Formula	Space group	Case	Theory	Surface energy per unit area [J m-2]
hexagonal Pd$_2$As(10$\bar{1}$0) slab	-	11.6 Å film	PET-MAD-S 1.6 (machine-learned potential)	0.96
ordered Ge$_{0.5}$Si$_{0.5}$O$_2$(0 1 0) slab	P2$_1$/c, #14	8.7 Å film	rigid-ion Morse (force field)	1.89